Calculated properties

DFT (PBEsol) gives a Ni-for-Ag substitution in hexagonal AgBaSb [P63/mmc] (1-in-8 replacement) (remark: doubtful: the moment doesn't fit the electron count, so bands are partly filled on this k-mesh) a net spin moment of the cell of 0.531 μB and a largest spin moment on one atom of 0.228 μB.

rev-vdW-DF2 gives tetragonal ordered Hf0.5Zr0.5Ag [P4mm] a density of states within about 0.2 eV of the Fermi level of 0.556 states/eV per atom and a mean Fermi velocity of 4.667 10⁵ m/s.

DFT (PBEsol) predicts that the tetragonal AlCaZn3 (100) surface [I4mm] (t_film = 4.2 Å) has a work function of 3.6 eV.

DFT (PBEsol) gives neutral H in an interstitial position in cubic Ba2MgO6Se [Fm-3m] (40-atom supercell, elemental reference states) a formation energy of 0.2 eV.

PET-OMat-S (machine-learned potential) predicts that a neutral vacancy on the Ti sublattice in orthorhombic B4NbTi2 [Immm] (35-atom supercell, elemental reference states) has a formation energy of 4.6 eV.

MACE-MPA-0 (machine-learned potential) predicts that a neutral vacancy on the Se sublattice (site 2 of 2) in rhombohedral Cr4Se8Sn [R-3m] (26-atom supercell, elemental reference states) (remark: doubtful: the cells may differ in a second way, such as a distortion that only some of them made, so their differences needn't come from the stated change) has a formation energy of 1.7 eV.

rev-vdW-DF2 gives the (110) surface of LaPtGe3 [P2/m] (12.0 Å film) a work function of 3.8 eV.

r2SCAN+rVV10 predicts that a Se-for-O substitution in ilmenite-type lithium niobate (1-in-24 replacement) (remark: doubtful: the cell isn't fully relaxed) has a substitution energy of 4.6 eV.

hybrid DFT (HSE06) predicts that orthorhombic Bi2InO4Sc3 [Amm2] has a calculated band gap of 0.0 eV.

hybrid DFT (HSE06) predicts that monoclinic Cd4S3Se2Zn [C2] has an onset of strong absorption (10 per μm) of 3.643 eV, a reflectance at 589 nm of 19.16 %, a refractive index at 589 nm of 2.555, an extinction coefficient at 589 nm of 0.062, a refractive index at 193 nm of 2.698 and an extinction coefficient at 193 nm of 1.428.

r2SCAN+D3(BJ)-ATM gives a neutral Al vacancy in Al2S3 [I41md] (40-atom cell) a net spin moment of the cell of 1 μB and a largest spin moment on one atom of 0.332 μB.

PET-OMat-S (machine-learned potential) predicts that a Mg-for-Au substitution in orthorhombic AuCaSeTe2Y [Cmcm] (1-in-6 replacement) has a substitution energy of -1.0 eV.

r2SCAN+rVV10 gives a Bi-for-Al substitution in B2 rhodium aluminide [Pm-3m] (1-in-16 replacement) a substitution energy of 5.0 eV.

MACE-MPA-0 (machine-learned potential) predicts that a neutral O self-interstitial in monoclinic cesium diuranate (Cs2U2O7) [C2/m] (33-atom supercell, elemental reference states) has a formation energy of 0.6 eV.

rev-vdW-DF2 predicts that the (110) surface of BaSrTe2 [P4/mmm] (6.8 Å film) has a calculated smallest direct gap of 1.917 eV.

hybrid DFT (HSE06) predicts that the (110) surface of NbVMo2 [Fm-3m] (4.4 Å film) has a calculated band gap of 0.0 eV.

hybrid DFT (HSE06) gives Cd2Al8As7PS2 [Pm] a median energy of the optical transitions of 5.433 eV.

DFT (r2SCAN) predicts that rhombohedral Hf3N8Sc4Ta [R-3m] has a density of states within about 0.4 eV of the Fermi level of 0.251 states/eV per atom.

DFT-LDA gives HfZrCl4Br4 [P2] (remark: doubtful) a hole mass (harmonic mean over directions) of 1.666 m_e.

rVV10 predicts that a freestanding sheet of monoclinic gallium(II) sulfide (GaS) [C2/m] (2 ML) has a cleavage energy of 0.4 J/m2.

rev-vdW-DF2 gives a Zr-for-Ti substitution in cubic AlTi2W [Fm-3m] (1-in-16 replacement) (remark: doubtful: it includes the strain energy of another functional's geometry) a substitution energy of 0.5 eV.

DFT (PBEsol) predicts that a Zr-for-Hf substitution (site 2 of 2) in orthorhombic Hf2NbO8Ti [Pmm2] (1-in-4 replacement) (remark: doubtful) has a substitution energy of 0.1 eV.

DFT (r2SCAN) predicts that a neutral vacancy on the Te sublattice (6-fold site) in rhombohedral BiSb2Te4 [R-3m] (supercell of 28 atoms) has a density of states within about 0.4 eV of the Fermi level of 0.174 states/eV per atom.

DFT (PBEsol) gives monoclinic zirconium ditelluride (ZrTe2) [C2/m] a volume of 26 Å³/atom.

DFT (r2SCAN) predicts that the (110) surface of Mg3Y4Ru2 [P2/m] (3.4 Å film) has a density of states within about 0.2 eV of the Fermi level of 0.825 states/eV per atom.

r2SCAN+SOC predicts that orthorhombic MoTa3W2 [Cmmm] has a volume of 17 Å³/atom.

DFT (PBEsol) gives orthorhombic HfPt4ScSi2 [Amm2] a bulk modulus of 209 GPa.

DFT (PBEsol) predicts that the (100) surface of Au6AgIn2 [P42/mnm] (8.9 Å film) has a mean distance to the nearest neighbour of 2.801 Å, a distance between the film's outermost nuclei of 7.611 Å and a shortest distance between two atoms of 2.769 Å.

r2SCAN+rVV10 gives Pb substituting for Bi in YBiO3 [C2/c] (1 in 8) a net spin moment of the cell of 1 μB and a largest spin moment on one atom of 0.239 μB.

DFT (PBEsol) predicts that the orthorhombic Ga2In2IrSr (001) surface [Pmma] (t_film = 14.5 Å) has a work function of 3.1 eV.

hybrid DFT (HSE06) gives RhPt2Cu2Ni3 [C2/m] (remark: doubtful: it includes the strain energy of another functional's geometry) an energy of mixing from RhPt2Cu5 and RhPt2Ni5 in the I4/mmm structure of 190.5 meV/atom.

DFT (r2SCAN) predicts that a neutral vacancy on the Ge sublattice (site 1 of 5) in orthorhombic Ge7Se7SnTe [Pmm2] (supercell of 32 atoms) has a mean outward shift of the defect site's first shell of neighbours of 0.039 Å.